Simulation summary

## LaCoZn (No. 187), at the lattice parameters of LaIrZn
PBEsol+DMFT results
largest lasting magnetic moment of any d shell in the paramagnetic regime: 0.568 Bohr magnetons
largest instantaneous d-shell magnetic moment: 1.512 Bohr magnetons
quasiparticle mass renormalisation: 1.681

## W2MoPt (No. 123)
PBEsol+DMFT results
largest lasting magnetic moment of any d shell in the paramagnetic regime: 0.103 Bohr magnetons
largest instantaneous d-shell magnetic moment: 1.736 Bohr magnetons
quasiparticle mass renormalisation: 1.037

## NbMoSSe3 (No. 156)
PBEsol+DMFT results
largest lasting magnetic moment of any d shell in the paramagnetic regime: 0.240 Bohr magnetons
largest instantaneous d-shell magnetic moment: 1.760 Bohr magnetons
quasiparticle mass renormalisation: 1.148

## LaNiAs (I41md)
PBEsol+DMFT results
largest lasting magnetic moment of any d shell in the paramagnetic regime: 0.061 Bohr magnetons
largest instantaneous d-shell magnetic moment: 0.988 Bohr magnetons
quasiparticle mass renormalisation: 1.180

## MoAl3 (Fmmm)
PBEsol+DMFT results
largest lasting magnetic moment of any d shell in the paramagnetic regime: 0.418 Bohr magnetons
largest instantaneous d-shell magnetic moment: 1.755 Bohr magnetons
quasiparticle mass renormalisation: 1.319

## Ti2CuZn (No. 65)
PBEsol+DMFT results
largest lasting magnetic moment of any d shell in the paramagnetic regime: 0.480 Bohr magnetons
largest instantaneous d-shell magnetic moment: 1.757 Bohr magnetons
quasiparticle mass renormalisation: 1.452

## TiNi2Al (No. 123)
PBEsol+DMFT results
largest lasting magnetic moment of any d shell in the paramagnetic regime: 0.166 Bohr magnetons
largest instantaneous d-shell magnetic moment: 1.613 Bohr magnetons
quasiparticle mass renormalisation: 1.268

## L21 YPd2In
PBEsol+DMFT results
largest lasting magnetic moment of any d shell in the paramagnetic regime: 0.017 Bohr magnetons
largest instantaneous d-shell magnetic moment: 0.717 Bohr magnetons
quasiparticle mass renormalisation: 1.010

## TiIrRhGa (I-4m2)
PBEsol+DMFT results
largest lasting magnetic moment of any d shell in the paramagnetic regime: 0.048 Bohr magnetons
largest instantaneous d-shell magnetic moment: 1.510 Bohr magnetons
quasiparticle mass renormalisation: 1.084

## Mn2Co4In3Ga3 (I4/mmm)
PBEsol+DMFT results
largest lasting magnetic moment of any d shell in the paramagnetic regime: 2.868 Bohr magnetons
largest instantaneous d-shell magnetic moment: 3.178 Bohr magnetons

## Sr2Fe2OS2Cl2 (I4/mmm), -2% uniaxial strain along [001]
PBEsol+DMFT results
largest lasting magnetic moment of any d shell in the paramagnetic regime: 3.831 Bohr magnetons
largest instantaneous d-shell magnetic moment: 3.854 Bohr magnetons

## TiAuAl (No. 63)
PBEsol+DMFT results
largest lasting magnetic moment of any d shell in the paramagnetic regime: 0.435 Bohr magnetons
largest instantaneous d-shell magnetic moment: 1.712 Bohr magnetons
quasiparticle mass renormalisation: 1.348